First-principles data

crystal; case; method; remark; result
amorphous HfO2 film surface with an areal OH density of 6.7/nm²; "reaction HfCl4 → HfCl3* + Cl* at a full inhibitor layer of phenylphosphonic acid (bound by PhPO3H2 + OH* → PC6H5O3* + H* + H2O; 3.3 per nm²), less one molecule per cell,, A = 1.19 nm², P = 10 Pa"; transition-state theory on rev-vdW-DF2//r2SCAN+rVV10; "not checked against measurements; in the adsorbed product the ligand only bridges to the surface; one patch of a glass that a learned potential made; the product can fall back, so it assumes a further step that takes 1 s; with estimated vibrations"; "log10 of the net rate per site in s⁻¹, ignoring competing reactions (150 °C) -6.8; log10 of the net rate per site in s⁻¹, ignoring competing reactions (250 °C) -7.1; log10 of the net rate per site in s⁻¹, ignoring competing reactions (350 °C) -8.1"
bare W(110); "reaction MoO2Br2 → MoO2Br* + Br* at a full inhibitor layer of aniline (bound by aniline → C6H6N* + ½ H2; 2.7 per nm²), less one molecule per cell,, 1.48 nm² cell, gas at 10 Pa"; transition-state theory on r2SCAN+rVV10; "not checked against measurements; the product can fall back, so it assumes a further step that takes 1 s; with estimated vibrations"; "log10 of the net rate per site in s⁻¹, ignoring competing reactions (250 °C) -1.2; log10 of the net rate per site in s⁻¹, ignoring competing reactions (400 °C) -0.7; log10 of the net rate per site in s⁻¹, ignoring competing reactions (550 °C) -0.4"
TiN(111) with 1 ML of O in the next N positions and H on 1/3 of the O, holding the O-WF5* left by O-H* + WF6 → O-WF5* + HF; reaction WF5* + H2 → WHF4* + HF, A = 0.93 nm², P = 10 Pa; transition-state theory on optB88-vdW//r2SCAN+rVV10; not checked against measurements; "log10 of the net rate per site in s⁻¹, ignoring competing reactions (150 °C) -20.5; log10 of the net rate per site in s⁻¹, ignoring competing reactions (250 °C) -16.1; log10 of the net rate per site in s⁻¹, ignoring competing reactions (350 °C) -13.1; log10 of the net rate per site in s⁻¹, ignoring competing reactions (450 °C) -11.0"
clean Ru(0001); reaction Ir(MeCp)(chd) → Ir(MeCp)* + chd* (Ir(MeCp)(chd) = (1,3-cyclohexadiene)(methylcyclopentadienyl)iridium), A = 1.01 nm², P = 10 Pa; transition-state theory on r2SCAN+rVV10; "this method missed its lab check on sticking probabilities; crowded by its periodic images; the adsorbed molecule has a nearly broken bond; the saddle covers only part of the step; with estimated vibrations"; "log10 of the net rate per site in s⁻¹, ignoring competing reactions (150 °C) -5.3; log10 of the net rate per site in s⁻¹, ignoring competing reactions (250 °C) -1.5; log10 of the net rate per site in s⁻¹, ignoring competing reactions (350 °C) 1.0; log10 of the net rate per site in s⁻¹, ignoring competing reactions (450 °C) 2.8"
clean Cu(111); "reaction [C2H3O2]* + HfCp2Me2 → Me* + [C2H3O2]Hf(C5H5)2Me* (HfCp2Me2 = bis(cyclopentadienyl)dimethylhafnium) at a full inhibitor layer of acetic acid (bound by AcOH → C2H3O2* + ½ H2; 6.7 per nm²), A = 1.48 nm², P = 10 Pa"; transition-state theory on rev-vdW-DF2//r2SCAN+rVV10; "not checked against measurements; a product has no bond to the surface, and might desorb; with estimated vibrations"; "log10 of the net rate per site in s⁻¹, ignoring competing reactions (150 °C) -21.7; log10 of the net rate per site in s⁻¹, ignoring competing reactions (250 °C) -17.9; log10 of the net rate per site in s⁻¹, ignoring competing reactions (350 °C) -15.3"
α-cristobalite SiO2(101) slab terminated with OCH3 at 4.9 groups/nm²; reaction HfCl4 → HfCl3* + Cl* (opening one of the surface's Si-O bonds), A = 1.63 nm², P = 10 Pa; transition-state theory on optB88-vdW//r2SCAN+rVV10; "r2SCAN+rVV10 missed its lab check on sticking probabilities; a higher saddle may lie on the way; the product can fall back, so it assumes a further step that takes 1 s; with estimated vibrations"; "log10 of the net rate per site in s⁻¹, ignoring competing reactions (150 °C) -20.9; log10 of the net rate per site in s⁻¹, ignoring competing reactions (250 °C) -19.8; log10 of the net rate per site in s⁻¹, ignoring competing reactions (350 °C) -19.0; log10 of the net rate per site in s⁻¹, ignoring competing reactions (450 °C) -18.4"